First-principles data

Formula; Space group; Theory; Mean atomic volume [A^3/atom]
ZnSnP₂; P4̄m2, tetragonal; PBE; 23.2